Simulation summary

When one impact of a neutral 15 eV Ar atom on clean Si(100)-p(2×2) with buckled dimers (incident along the normal, on a line that passes 1.79 Å from Si at the top and 0.84 Å from Si 1.4 Å below the top, slab at 0 K) is calculated with PBEsol on r2SCAN geometries (remark: not checked against measurements; one trajectory, not a mean; too near zero to tell its sign), the lasting energy change (of the relaxed slab and whatever left it, at rest, over the untouched slab and the free projectile) is -0.13 eV.